Computed values

Y2S3 (C2/m, no. 12), at the lattice parameters of Sc2S3; PBEsol; lowest optical phonon at the zone centre (negative if imaginary): 98.83 cm⁻¹
B2NP (R3m, no. 160), +4.5% isotropic strain within the (10-10) plane; PBEsol; lowest optical phonon at the zone centre (negative if imaginary): 295.9 cm⁻¹
Na3LiSr2O4 (Cm, no. 8), -2% isotropic strain within the (100) plane; r²SCAN; lowest optical phonon at the zone centre (negative if imaginary): 101.5 cm⁻¹; mean electronic relative permittivity: 3.113; long-wavelength refractive index (mean over directions): 1.764
NbMoCN (R3m, no. 160), at 5 GPa; PBEsol; lowest optical phonon at the zone centre (negative if imaginary): 166.0 cm⁻¹
Sn2S3 (C2/m, no. 12); rVV10 (remark: doubtful: it relaxed to a cell whose proportions differ from the given one's by over 8%); lowest optical phonon at the zone centre (negative if imaginary): 25.84 cm⁻¹
MoSi2-type Au2Al (I4/mmm, no. 139), uniaxially strained by +1.6% along [110]; EAM (force field); lowest optical phonon at the zone centre (negative if imaginary): 90.67 cm⁻¹
Li3TaSSe3 (R3m, no. 160); r²SCAN; lowest optical phonon at the zone centre (negative if imaginary): 56.25 cm⁻¹; mean electronic relative permittivity: 3.148; long-wavelength refractive index (mean over directions): 1.774; birefringence (extraordinary less ordinary index): -0.029
Cd2Mg2S3Te (R3m, no. 160); PET-OMAD-S+D3(BJ) (machine-learned potential); lowest optical phonon at the zone centre (negative if imaginary): 26.40 cm⁻¹; mean lattice thermal conductivity at 300 K: 3.013 W/(m K); lattice thermal conductivity across the c axis at 300 K: 4.055 W/(m K); lattice thermal conductivity along the c axis at 300 K: 0.928 W/(m K); mean lattice thermal conductivity at 300 K with a single isotope of each element: 3.069 W/(m K)
HfBe2 (P6/mmm, no. 191); HSE06; lowest optical phonon at the zone centre (negative if imaginary): 367.0 cm⁻¹
SiSn (Cm, no. 8), at 1.5 GPa; PET-OMat-S (machine-learned potential); lowest optical phonon at the zone centre (negative if imaginary): 50.90 cm⁻¹
CaMgBiH (P4/nmm, no. 129); HSE06; lowest optical phonon at the zone centre (negative if imaginary): 66.48 cm⁻¹
ScAgCuIn (F-43m, no. 216), +1% isotropic strain within the (001) plane; HSE06; lowest optical phonon at the zone centre (negative if imaginary): 102.4 cm⁻¹
YPtAuAg (I-4m2, no. 119); r²SCAN; lowest optical phonon at the zone centre (negative if imaginary): 87.18 cm⁻¹
Ta2Nb2CN3 (Amm2, no. 38); MACE-MPA-0 (machine-learned potential); lowest optical phonon at the zone centre (negative if imaginary): 112.7 cm⁻¹
Rh10SnPb (C2/m, no. 12), uniaxially strained by +2% along [100]; PBEsol; lowest optical phonon at the zone centre (negative if imaginary): 79.01 cm⁻¹
Cd3Hg2Se5 (I-4m2, no. 119); MACE-MPA-0+D3(BJ) (machine-learned potential); lowest optical phonon at the zone centre (negative if imaginary): 11.22 cm⁻¹